Simulation summary

HISS gives a near-interface Si dangling bond with three C back-bonds at nitrided SiO2 on polar-face 4H-SiC (0.7 Å into the 4H-SiC from interface 1, the Si face, (0001), of 4H-SiC against nitrided SiO2, total charge 0, reaction: Si• + NH3 → Si-NH2 + H) (remark: one path at one site in one model; the bonds that change differ from those named; not checked against measurements) an energy of the transition state relative to the neutral dangling bond alone and NH3 in the gas of 1.08 eV and an energy of the final state relative to the neutral dangling bond alone and NH3 in the gas of 0.59 eV. RPBE gives a Si dangling bond (backed by three O) near the interface of SiO2 on Si(110) (4.3 Å into the amorphous SiO2 from interface 2, total charge 0, reaction: Si• + NH3 → Si-NH2 + H) (remark: one path at one site in one model; the bonds that change differ from those named; not checked against measurements) an energy of the transition state relative to the neutral dangling bond alone and NH3 in the gas of 0.95 eV and an energy of the final state relative to the neutral dangling bond alone and NH3 in the gas of 0.80 eV. r2SCAN meta-GGA predicts that the near-interface indium dangling bond (backed by two arsenic atoms and one oxygen atom) in a stack of HfO2 on indium-terminated InAs(001) (0.3 Å into the InAs from interface 1, the upper cation-terminated (001) face of InAs against HfO2, total charge 0, reaction: In• + NH3 → In-NH2 + H) (remark: one path at one site in one model; the released atom ends up bonded, not free; not checked against measurements) has an energy of the transition state relative to the neutral dangling bond alone and NH3 in the gas of 1.68 eV and an energy of the final state relative to the neutral dangling bond alone and NH3 in the gas of 0.82 eV. HISS gives an As dangling bond (backed by one Al, one Ga and one In) near the interface of Al2O3 on As-terminated In0.5Ga0.5As(001) (1.1 Å into the In0.5Ga0.5As from interface 1, the upper As-terminated (001) face of In0.5Ga0.5As against Al2O3, total charge 0, reaction: among the atoms of As• + NH3, a step that breaks As-As and N-H and forms As-H and As-N) (remark: one path at one site in one model; a more direct path may be much lower; an end point may not be fully relaxed; not checked against measurements) an energy of the transition state relative to the neutral dangling bond alone and NH3 in the gas of 0.89 eV.